ordered Sb₂Se₀.₂₅S₀.₂₅Te₂.₅ (space group P-1, #2)
functional: revPBE+D3(BJ)
mixing energy relative to Sb₄SeTe₅ and Sb₄STe₅ in the C2/m structure: 0.652 meV per atom